First-principles data

* ZrSe2 in Pca21: PET-OMat-S (machine-learned potential) atomic volume 23.6 Å^3/atom
* monoclinic CuBa$_2$AsO in P2$_1$/m: r²SCAN atomic volume 24.6 Å^3/atom